Task: estimate the DFT (PBEsol) result for a Ni<sub>2</sub>SiGe(010) slab in Pmc2<sub>1</sub> (5.7 Å film).
Answer: calculated VBM–CBM gap 0.00 eV

Q: What does HSEsol give for a neutral H interstitial in graphite (C) in P63/mmc (36-atom cell)?
A: The calculated largest energy gap near the Fermi level is 0.488 eV, the calculated energy gap between occupied and unoccupied states is 0.488 eV, the cell spin magnetic moment is 1 μB and the maximum local spin moment is 0.095 μB.
Measurements on undoped C (graphite, P63/mmc) find a band gap of 0.0 eV (0 K).

Task: estimate the PET-OMat-S (machine-learned potential) result for an InGaAs<sub>2</sub>(010) slab in Cm (4.2 Å film).
Answer: surface energy σ 0.39 J/m2

Task: estimate the rev-vdW-DF2 result for Pt2GeSi in Pmma (remark: doubtful: it includes the strain energy of another functional's geometry).
Answer: heat of formation -0.47 eV atom⁻¹

Task: estimate the DFT (PBE) result for Ti<sub>2</sub>NbCN<sub>2</sub> in Immm (remark: doubtful: it includes the strain energy of another functional's geometry).
Answer: heat of formation -1.29 eV atom⁻¹

Task: estimate the DFT (PBE) result for the (0001) facet of elemental magnesium (Mg) in R-3m (13.0 Å film) (remark: doubtful).
Answer: density of states within about 0.2 eV of the Fermi energy 0.430 states/eV per atom

Q: What does DFT (PBEsol) give for an α-elemental iron(111) slab (8.9 Å film)?
A: The mean nearest-neighbor separation is 2.355 Å, the geometric slab thickness excluding atomic radii is 7.862 Å and the minimum interatomic distance is 2.318 Å.

Task: estimate the DFT (r2SCAN) result for CSi<sub>3</sub> in P3m1.
Answer: length of lattice vector a 3.405 Å, unit-cell edge length c 5.863 Å, D<sub>calc</sub> 2.715 g/cm3, mean nearest-neighbor separation 2.027 Å and minimum interatomic distance 1.919 Å

Q: What does DFT (PBE) give for calcite LuBO3 in R-3c?
A: The heat of formation is -3.16 eV atom⁻¹.

Task: estimate the DFT-LDA result for the N<sub>O</sub> defect (site 3 of 3) in HfSn<sub>3</sub>O<sub>8</sub> in C2/m (1 in 16).
Answer: ΔE<sub>sub</sub> 4.79 eV

Q: What does PW91 give for Bi substituting for Zr in Ba2TiZrO6 in Fm-3m (1 in 4) (remark: doubtful)?
A: The cell spin magnetic moment is 0.407 μB and the maximum local spin moment is 0.079 μB.

Q: What does DFT (PBEsol) give for Mg<sub>3</sub>TeSe<sub>2</sub> in Cmc2<sub>1</sub>?
A: The v<sub>L</sub> (polycrystal) is 4.191 km/s, the aggregate shear-wave velocity V<sub>S</sub> is 1.945 km/s and the Debye temperature from elastic wave velocities is 213.9 K.

Q: What does PET-OMAD-S (machine-learned potential) give for the V<sub>Ti</sub><sup>×</sup> defect in ZrTiSi<sub>4</sub> in Amm2 (30-atom cell, from the pure elements)?
A: The ΔE<sub>f</sub> is 3.07 eV.

Q: What does DFT (PBE) give for Sc<sub>3</sub>InO<sub>6</sub> in R3?
A: The aggregate shear-wave velocity V<sub>S</sub> is 3.966 km/s and the Debye temperature from elastic wave velocities is 573.1 K.

Task: estimate the HSE06@PBE result for a wurtzite SiGe(10-10) slab in P6<sub>3</sub>mc (6.8 Å film, hydrogen-capped).
Answer: valence band maximum below the vacuum level 4.89 eV

Task: estimate the DFT (r2SCAN) result for a baddeleyite titanium(IV) oxide(001) slab (5.0 Å film).
Answer: surface energy σ 0.85 J/m2
As measured, TiO2 (rutile, P42/mnm) has a mean surface energy of 2.2 J/m² (surface enthalpy).

Task: estimate the WC result for a neutral In-on-Sb antisite (site 2 of 5) in In3Al3AsSb5 in Pm (24-atom cell, from the pure elements) (remark: doubtful: it includes the strain energy of another functional's geometry).
Answer: ΔE<sub>f</sub> 1.20 eV

Task: estimate the DFT (r2SCAN) result for a HgZnSe<sub>2</sub>(11-20) slab in P3m1 (6.2 Å film).
Answer: valence band maximum below the vacuum level 5.94 eV

Q: What does rVV10 give for an atomically thin sheet of Sn<sub>2</sub>PtS<sub>3</sub>Se<sub>3</sub> in Cm (1 layer)?
A: The cleavage energy is 0.40 J/m2.

Q: What does DFT (PBE) give for a D019 MoCo<sub>3</sub>(10-10) slab (4.4 Å film)?
A: The mean nearest-neighbor separation is 2.441 Å, the geometric slab thickness excluding atomic radii is 2.664 Å and the minimum interatomic distance is 2.440 Å.

Task: estimate the hybrid DFT (HSE06) result for an atomically thin sheet of MoSeTe in P3m1 (2 layers) (remark: doubtful).
Answer: valence band maximum below the vacuum level 5.85 eV

Task: estimate the MS2 result for a C54 titanium disilicide(001) slab (8.5 Å film).
Answer: work function Φ 3.68 eV
In experiments on TiSi2 (Fddd), the work function is 4.1 eV.

Task: estimate the PBE0@PBE result for GaAl<sub>2</sub>Sb<sub>3</sub> in P3m1.
Answer: calculated VBM–CBM gap 1.62 eV

Task: estimate the PBE+D3(BJ) result for an In<sub>2</sub>GaP<sub>3</sub>(100) slab in I-4m2 (8.1 Å film).
Answer: electron affinity χ 4.00 eV